- ilmenite magnesium metatitanate, niobium on the titanium site: DD-RSH-CAM E(+/0) - E_VBM 5.20 eV, E_CBM - E(+/0) 1.57 eV, E(0/−) - E_VBM 5.78 eV, E_CBM - E(0/−) 0.99 eV